First-principles data

[PBEsol] Bi₃O₄I (P4/mmm): static k value = 35.5
[rVV10] Zr₄Te₃SeH₄I₄ (R3m): electron effective mass m* = 0.71 mₑ